Simulation summary

Task: estimate the optB88-vdW//r2SCAN+rVV10 result for MoOF4 adsorbed on a full inhibitor layer of bis(dimethylamino)dimethylsilane (bound by SiMe2(NMe2)2 + H* → SiC4H12N* + C2H7N; 2.1 per nm²) on amorphous SiO2 with 4.1 OH per nm² (1.45 nm² cell) (remark: not checked against measurements; one patch of a glass that a learned potential made; the slab has a lower form).
Answer: adsorption energy for molecular (undissociated) adsorption, negative if favorable -1.06 eV